DFT results

HgB$_2$C$_8$N$_8$ in #164 was studied in optPBE-vdW, where its heat of formation equals 0.25 eV/atom.
Within PBEsol, NbIrPb in F-43m is found to have a m$_e$* of 0.24 mₑ.
HfNb$_2$N$_3$ in #187 was studied in PET-MAD-S 1.6 (machine-learned potential), where its bulk modulus equals 247 GPa.
ordered Ta$_{0.25}$Nb$_{0.75}$Mo in #47 ([010] axis strained uniaxially by -0.8%) was studied in PET-OMat-S (machine-learned potential) (remark: without LO-TO splitting), where its highest-frequency Γ mode without LO–TO splitting equals 249 cm⁻¹.